DFT results

At the r2SCAN meta-GGA level, the LaGa₂N₃ (1 1 0) surface [Cmc2₁] shows a VBM depth below vacuum of 3.43 eV.
At the r2SCAN meta-GGA level, Pr₂₃Ru₇Tl₄ [P6₃mc] shows a shear modulus μ of 19 GPa and an elastic modulus of 51 GPa.